Calculated properties

When Ir3Cu (Pmmm) is calculated with optB88-vdW, the electronic density of states near the Fermi level (within about 0.2 eV) is 0.939 states/eV per atom, the average band velocity magnitude at E_F is 3.928 10⁵ m/s, the ħω_p (directional average) is 6.252 eV and the ⟨ρλ⟩ (orientational average) is 6.550 10⁻¹⁶ Ω m².
We ran r2SCAN meta-GGA on AlPt intermetallic (Pm-3m, no. 221) (cell parameters taken from ScPt) and found that its electronic density of states near the Fermi level (within about 0.2 eV) is 0.361 states/eV per atom.
We ran AM05 on Ta4FeCo intermetallic (I422, no. 97) and found that its electronic density of states near the Fermi level (within about 0.2 eV) is 0.997 states/eV per atom.
When Sn4Si3C (P3m1, no. 156) (+0.75% biaxial strain parallel to (0001)) is calculated with r2SCAN meta-GGA, the electronic density of states near the Fermi level (within about 0.2 eV) is 0.083 states/eV per atom, the total energy per atom referenced to zero strain is 1.341 meV per atom and the half-trace of the in-plane stress tensor (compression negative) is 1.155 GPa.
We ran r2SCAN+SOC on MgLa2Ag intermetallic (Fm-3m, no. 225) and found that its electronic density of states near the Fermi level (within about 0.2 eV) is 1.153 states/eV per atom and its average band velocity magnitude at E_F is 3.036 10⁵ m/s.
We ran r2SCAN+SOC on W5Mo4 (I4/mmm) (at 2.5 GPa) and found that its electronic density of states near the Fermi level (within about 0.2 eV) is 0.437 states/eV per atom.
We ran DFT (PBEsol) on Sc2IrAg intermetallic (Fm-3m, no. 225) (cell parameters taken from Sc2IrCu) and found that its electronic density of states near the Fermi level (within about 0.2 eV) is 0.581 states/eV per atom, its average band velocity magnitude at E_F is 4.820 10⁵ m/s, its ħω_p (directional average) is 4.804 eV and its ⟨ρλ⟩ (orientational average) is 11.67 10⁻¹⁶ Ω m².
When Nb2TaMo4 intermetallic (R3m, no. 160) is calculated with MS2, the electronic density of states near the Fermi level (within about 0.2 eV) is 0.515 states/eV per atom.
When D022 TaPt3 (I4/mmm, no. 139) is calculated with TM, the electronic density of states near the Fermi level (within about 0.2 eV) is 0.378 states/eV per atom and the average band velocity magnitude at E_F is 5.410 10⁵ m/s.
We ran revTPSS on WP2 (C2/m) (+3% uniaxial strain along [100], other dimensions held) and found that its electronic density of states near the Fermi level (within about 0.2 eV) is 0.319 states/eV per atom.
When Ti3Al5 intermetallic (P4/mmm, no. 123) is calculated with DFT-LDA, the electronic density of states near the Fermi level (within about 0.2 eV) is 0.669 states/eV per atom.
We ran r2SCAN meta-GGA on HfZr3In2 (P-3m1) and found that its electronic density of states near the Fermi level (within about 0.2 eV) is 0.989 states/eV per atom.